Computed values

AlBiBa2Te5 (space group Cmc21) by r2SCAN and r2SCAN+rVV10 => static k value 21.7
BiAgF4 (space group P4/mmm), n-type conduction by r2SCAN + spin-orbit coupling => 600 K Seebeck coefficient when doped to 1e+18 carriers per cubic centimeter -514 uV/K, 600 K Seebeck coefficient when doped to 1e+19 carriers per cubic centimeter -318 uV/K, 600 K Seebeck coefficient when doped to 1e+20 carriers per cubic centimeter -140 uV/K